First-principles data

rhombohedral KTaTe₂ in R3m, element: Te by r2SCAN+rVV10, harmonic -> RMS displacement of Te along one axis at 298 K (r2SCAN+rVV10) 0.086 Å